Computed values

Calculations on a sheet of BiSbS3 with LDA yield an EA of 5.47 eV.
With PBE0@PBE, we obtain for a 2D slab of InGaS$_{2}$ (uniaxial strain of +0.5% parallel to the shortest primitive vector) an EA of 3.85 eV.